DFT results

| formula | symmetry | system | method | remark | formation energy [eV] |
|---|---|---|---|---|---|
| rhombohedral CaHfO₂F₂ | R3m, No. 160 | neutral F vacancy (V_F) (7-fold site), 24-atom supercell, referenced to the pure elements | DFT-PBE | doubtful: it includes the strain energy of another functional's geometry | 6.53 |
| FeB-type HfSi | Pnma | neutral Si vacancy, 32-atom cell, Si-rich | PET-OMAD-S (machine-learned potential) | - | 2.25 |